Compound  Space group  System  Theory  Result  lab value
Ir5Ta2Si  Cmc21  -  r2SCAN  density 18.84 g/cm³; energy above competing phases 188 meV/atom; cohesive energy 7.62 eV/atom; states at Fermi level 0.65 per eV per atom  -
Sc4Si3  P1  -  r2SCAN  density 3.23 g/cm³; energy above competing phases 56 meV/atom; cohesive energy 5.08 eV/atom; states at Fermi level 0.74 per eV per atom  -
AuSi  Cmcm  no spin  r2SCAN  density 9.62 g/cm³; cohesive energy 3.98 eV/atom; states at Fermi level 0.345 per eV per atom  -
AlCu5O3S  P-1  -  r2SCAN+rVV10  density 5.92 g/cm³; energy above competing phases 83 meV/atom; cohesive energy 4.70 eV/atom  -
CuNiCoSnS4  P21  -  r2SCAN+rVV10  density 4.73 g/cm³; energy above competing phases 69 meV/atom; cohesive energy 4.16 eV/atom  -
Ge2TaSe4  P63/mmc  -  r2SCAN+rVV10  density 6.79 g/cm³; energy above competing phases 19 meV/atom; cohesive energy 4.42 eV/atom; states at Fermi level 0.14 per eV per atom  -
h-ScMnO3  -  -  r2SCAN+U  density 4.47 g/cm³; energy above competing phases -17 meV/atom  density = 4.48 g/cm³ (hexagonal, LuMnO3 type, X-ray)
In2Sc3N5  I4/mmm  -  r2SCAN  density 6.07 g/cm³; energy above competing phases 92 meV/atom; cohesive energy 5.34 eV/atom  -
ZnGa2SiO6  P21/c  -  r2SCAN  density 5.36 g/cm³; energy above competing phases 80 meV/atom; cohesive energy 5.12 eV/atom  -
SmRb3Sb2  Ibam  -  r2SCAN+rVV10  density 3.86 g/cm³; energy above competing phases 38 meV/atom  -
TaTiN3  Amm2  -  r2SCAN  density 7.40 g/cm³; energy above competing phases 40 meV/atom; cohesive energy 6.84 eV/atom  -
PtO7N2  P42/m  spin-paired calculation  r2SCAN+rVV10  density 4.06 g/cm³; cohesive energy 3.81 eV/atom  -
Mn7Sc2  P1  -  r2SCAN  density 5.35 g/cm³; cohesive energy 3.48 eV/atom; states at Fermi level 0.343 per eV per atom  -
TiPtF4  Pmma  -  r2SCAN+U  density 5.29 g/cm³; energy above competing phases 417 meV/atom; states at Fermi level 0.28 per eV per atom  -
Cr2GeTe3  P21/m  -  r2SCAN+rVV10  density 6.28 g/cm³; energy above competing phases 42 meV/atom; cohesive energy 3.51 eV/atom; states at Fermi level 0.28 per eV per atom  -
IrY2Se5  C2/m  -  r2SCAN+rVV10  density 7.00 g/cm³; energy above competing phases 101 meV/atom; cohesive energy 5.15 eV/atom  -
SrCo2NbN3  Cmmm  -  r2SCAN  density 5.34 g/cm³; energy above competing phases 51 meV/atom; cohesive energy 5.29 eV/atom; states at Fermi level 0.34 per eV per atom  -
MnCu5O4  P-1  -  r2SCAN+U  density 5.94 g/cm³; energy above competing phases 56 meV/atom  -
Al5Mo3Ti2  Cm  -  r2SCAN  density 5.61 g/cm³; energy above competing phases 50 meV/atom; cohesive energy 4.76 eV/atom; states at Fermi level 0.47 per eV per atom  -
SnCr3Ti3GeSi  P-6  -  r2SCAN  density 6.12 g/cm³; energy above competing phases 64 meV/atom; cohesive energy 4.41 eV/atom; states at Fermi level 0.43 per eV per atom  -
Cs2Ba3Bi4  Pnma  -  r2SCAN+rVV10  density 6.21 g/cm³; energy above competing phases 11 meV/atom; cohesive energy 2.97 eV/atom  -
Sc2GaTiO6  R-3  -  r2SCAN+U  density 3.95 g/cm³; energy above competing phases 38 meV/atom  -
V3Si  Fm-3m  -  r2SCAN  density 5.76 g/cm³; cohesive energy 5.05 eV/atom; states at Fermi level 1.073 per eV per atom  V3Si (Pm-3n): density = 5.67 g/cm³ (X-ray)
SrMn2N2  I4/mmm  -  r2SCAN  density 5.57 g/cm³; energy above competing phases 63 meV/atom; cohesive energy 4.21 eV/atom  -